Calculated properties

optB88-vdW//rev-vdW-DF2 gives WBr₅* on Si-terminated tetragonal WSi₂(112) with I* preadsorbed at 5.6 nm⁻² (surface cell area 1.24 nm²) (remark: the same calculation in rev-vdW-DF2 missed its lab check on clean surfaces; the surface itself rearranges; the layer has a lower arrangement that the search missed; may include a further rebuilding of the surface; it binds differently on the clean surface) a change in adsorption energy from the clean surface (positive if weaker) of 2.60 eV.

r2SCAN+rVV10//rev-vdW-DF2 gives adsorbed SiH(CH₃)₃ on Me-amd-precovered (3.1 nm⁻²) Ru(0001) (1.59 nm² cell, Me-amd: N,N'-dimethylacetamidinate) (remark: the same calculation in rev-vdW-DF2 missed its lab check on clean surfaces; it may split as it lands; the clean surface's cell may differ in width) a change in adsorption energy from the clean surface (positive if weaker) of 0.16 eV.

RPBE//rev-vdW-DF2 gives adsorbed AlI₃ on the Al/Sc-terminated (111) surface of Al₃Sc at a cyclopentadienyl precoverage of 3.0 nm⁻² (surface cell area 2.03 nm²) (remark: the same calculation in rev-vdW-DF2 missed its lab check on clean surfaces; an adsorbed state may be short-lived; may include a further rebuilding of the surface; the clean surface's cell may differ in width; it binds differently on the clean surface) a change in adsorption energy from the clean surface (positive if weaker) of 1.37 eV.

RPBE//rev-vdW-DF2 predicts that SiH3Cl adsorbed on Si-terminated MnP-type RhSi(011) (axes b < a < c) precovered with 15.2 F per nm² (1.58 nm² cell) (remark: the same calculation in rev-vdW-DF2 missed its lab check on clean surfaces; the surface itself rearranges; the layer rearranges into a lower form than its reference; an adsorbed state may be short-lived; the layer has a lower arrangement that the search missed; may include a further rebuilding of the surface; the layer is metastable; the clean surface was searched harder than the layer; it binds differently on the clean surface) has a change in adsorption energy from the clean surface (positive if weaker) of 0.04 eV.

rev-vdW-DF2 predicts that MoCp2Cl2 adsorbed on Mo(110) precovered with 9.1 O per nm² (surface cell area 1.75 nm²) (remark: this method missed its lab check on clean surfaces; an adsorbed state may be short-lived; it may split as it lands; it binds differently on the clean surface) has a change in adsorption energy from the clean surface (positive if weaker) of 0.75 eV.

RPBE//rev-vdW-DF2 predicts that adsorbed CH₃CH₂O on Ir(111) (cyclopentadienyl precoverage 1.9 nm⁻²) (surface cell area 1.61 nm²) (remark: the same calculation in rev-vdW-DF2 missed its lab check on clean surfaces; the layer has a lower arrangement that the search missed; the clean surface's cell may differ in width) has a change in adsorption energy from the clean surface (positive if weaker) of 0.14 eV.

r2SCAN+rVV10//rev-vdW-DF2 gives Si₃H₈ adsorbed on the Si-terminated Mo₃Si(110) surface precovered with 8.9 Si atoms/nm² (surface cell area 1.35 nm²) (remark: the same calculation in rev-vdW-DF2 missed its lab check on clean surfaces; it may split as it lands; it binds differently on the clean surface) a change in adsorption energy from the clean surface (positive if weaker) of 1.72 eV.

RPBE//rev-vdW-DF2 predicts that Rh(CH₂CHCH₂)₃ adsorbed on H-precovered Rh(111) with 5.1 H atoms per nm² (surface cell area 1.57 nm²) (remark: the same calculation in rev-vdW-DF2 missed its lab check on clean surfaces; it may split as it lands) has a change in adsorption energy from the clean surface (positive if weaker) of 0.12 eV.

optB88-vdW//rev-vdW-DF2 predicts that SiH₃Cl on Si-terminated CoSi₂(111) pre-covered with 4.0 Cp nm⁻² (surface cell area 1.49 nm²) (remark: the same calculation in rev-vdW-DF2 missed its lab check on clean surfaces; the layer has a lower arrangement that the search missed; the clean surface's cell may differ in width) has a change in adsorption energy from the clean surface (positive if weaker) of -0.14 eV.

rev-vdW-DF2 gives Si₂Cl₆* on Co/Si-terminated CoSi(100) precovered with 3.4 PF₃/nm² (surface cell area 1.17 nm²) (remark: this method missed its lab check on clean surfaces; an adsorbed state may be short-lived) a change in adsorption energy from the clean surface (positive if weaker) of 0.69 eV.

RPBE//rev-vdW-DF2 gives SiH₂Cl₂* on TaSi₂(101̄2) (Si-terminated) with 6.5 I per nm² pre-adsorbed (surface cell area 1.53 nm²) (remark: the same calculation in rev-vdW-DF2 missed its lab check on clean surfaces; the surface itself rearranges; an adsorbed state may be short-lived; it may split as it lands; the search may have missed a lower arrangement of the layer; it binds differently on the clean surface) a change in adsorption energy from the clean surface (positive if weaker) of 0.08 eV.

optB88-vdW//rev-vdW-DF2 predicts that SiH₃SiHSiH₃ on Ni/Si-terminated NiSi(111) with preadsorbed acac (1.9 nm⁻²) (1.54 nm² cell, acac: acetylacetonate) (remark: the same calculation in rev-vdW-DF2 missed its lab check on clean surfaces; the clean surface's cell may differ in width) has a change in adsorption energy from the clean surface (positive if weaker) of 0.24 eV.